Task: estimate the rev-vdW-DF2//PBE0-D3(BJ) result for the gas-phase reaction Ru(chd)(CO)3 → Ru(chd)(CO)2 + CO (chd: 1,3-cyclohexadiene) (remark: the same calculation in ωB97M-V missed its lab check).
Answer: reaction enthalpy at 298 K 174.7 kJ/mol

Q: What does harmonic transition-state theory on RPBE//rev-vdW-DF2 give for transfer of one H atom from adsorbed cyclo[CH<sub>2</sub>CH<sub>2</sub>CH<sub>2</sub>CHCH] to the surface, giving cyclo[CH<sub>2</sub>CH<sub>2</sub>CHCHCH]*, on the aluminum-terminated (110) facet of Al<sub>3</sub>Ti (remark: a lower minimum than the products' lies just after the saddle)?
A: The log10 of the backward rate constant in s⁻¹ (300 °C, per site at unit coverages) is 6.2.

Task: estimate the r2SCAN + Kubo-Greenwood on PBEsol geometries result for amorphous OsAl (melt-quenched, atoms at rest) (remark: this method missed its lab check on glasses; a learned potential made the glass).
Answer: residual resistivity 237 μΩ cm

Task: estimate the transition-state theory on HSE06-D3(BJ)//r2SCAN+rVV10 result for the reaction O-H* + MoO2Cl2 → O-MoO2Cl* + HCl at a full inhibitor layer of trimethoxy(phenyl)silane (bound by SiPh(OMe)3 + H* → SiC8H11O2* + CH4O; 2.1 per nm²), less one molecule per cell, on amorphous SiO<sub>2</sub> with 4.1×10¹⁴ OH/cm² (10 Pa gas pressure, 1.45 nm² cell) (remark: not checked against measurements; one patch of a glass that a learned potential made; the reference layer relaxed to a lower form; the slab has a lower form; with estimated vibrations).
Answer: log10 of the net rate per site in s⁻¹, ignoring competing reactions (250 °C) 0.8, log10 of the net rate per site in s⁻¹, ignoring competing reactions (400 °C) 0.5 and log10 of the net rate per site in s⁻¹, ignoring competing reactions (550 °C) 0.3

Task: estimate the rev-vdW-DF2//r2SCAN+rVV10 result for the reaction H* + H* → H2(g) (recombinative desorption) at neighbouring atoms of two dimers in one row (Si-H and Si-H) on H-terminated Si(001)-(2×1) with a subsurface Sn neighbour (one atom, just below the reaction site) (cell cross-section 2.36 nm² parallel to the surface) (remark: not checked against measurements).
Answer: reaction energy (to the separated products) 2.25 eV, reaction energy (to the adsorbed products, before desorption) 2.18 eV and desorption energy of the gaseous product 0.07 eV

Task: estimate the harmonic transition-state theory on optB88-vdW//rev-vdW-DF2 result for the reaction Mo(CO)2* → Mo(CO)* + CO* on Si-terminated Mo3Si(110) (remark: the same calculation in rev-vdW-DF2 missed its lab check on barriers; no saddle, as the path falls straight to the products).
Answer: log10 of the forward rate constant in s⁻¹ (200 °C) 7.8, log10 of the forward rate constant in s⁻¹ (300 °C) 8.6, log10 of the forward rate constant in s⁻¹ (400 °C) 9.1 and log10 of the backward rate constant in s⁻¹ (300 °C, per site at unit coverages) 9.3

Task: estimate the DFT (r2SCAN) result for self-trapped holes (a peroxide at charge +2) in amorphous In-Ga-Zn oxide (In:Ga:Zn = 2:1:1) (on atoms within a few Å of an O site at the top of the valence band, originally bonded to Zn at 1.92 Å, In at 2.06 Å, In at 2.13 Å, Fermi level at the conduction band minimum, against the perfect film) (remark: a learned potential made the glass; not checked against measurements, and a related check on crystals missed; a single hole may be bound too weakly; one site in one model).
Answer: formation energy (charge +1) 1.19 eV

Task: estimate the harmonic transition-state theory on r2SCAN+rVV10//rev-vdW-DF2 result for the surface dissociation step CH<sub>3</sub>N(CH)CH<sub>2</sub>CH<sub>2</sub>N(CH<sub>2</sub>)CH<sub>3</sub>* + * → CH<sub>3</sub>N(C)CH<sub>2</sub>CH<sub>2</sub>N(CH<sub>2</sub>)CH<sub>3</sub>* + H* on Al/Co-terminated CoAl(110) (remark: the same calculation in rev-vdW-DF2 missed its lab check on barriers; the slab's lower magnetic state isn't used).
Answer: log10 of the forward rate constant in s⁻¹ (200 °C) 11.5, log10 of the forward rate constant in s⁻¹ (300 °C) 12.0, log10 of the forward rate constant in s⁻¹ (400 °C) 12.3 and log10 of the backward rate constant in s⁻¹ (300 °C, per site at unit coverages) -2.7